Simulation summary

According to ωB97X-D3(BJ), gaseous TiCl3(dmae)⁺ (doublet, rearranged, cation of: trichloro(2-dimethylaminoethoxo)titanium) has a shortest Ti-Cl distance of 2.149 Å, a Ti-O distance of 1.757 Å and a Ti-N distance of 3.907 Å.